According to HSEsol, substitutional I on the Cl site in KAgOsCl6 (P312, trigonal) (1 in 18) has a calculated max. energy gap near EF of 1.425 eV, a calculated HOMO-LUMO energy gap ΔEHL of 1.343 eV, a net spin magnetic moment per cell of 6 μ_B and a highest spin magnetic moment among all atomic sites of 1.575 μ_B.

At the HSE06 level, a neutral Cd vacancy defect (site 1 of 3) in Rb2Cd5As4 (Cmcm, orthorhombic) (44-atom cell) shows a calculated max. energy gap near EF of 0.345 eV and a calculated HOMO-LUMO energy gap ΔEHL of 0.000 eV.